DFT results

ordered In0.5Ga0.5N (P3m1), P3m1 order with 12% unlike pairs / PBEsol / energy relative to the P3m1 order with 25% unlike pairs: 0.122 meV/atom
ordered Mg0.5Zn0.5Se (P3m1), P3m1 order with 38% unlike pairs / MACE-MPA-0+D3(BJ) (machine-learned potential) / energy relative to the P3m1 order with 25% unlike pairs: 2.109 meV/atom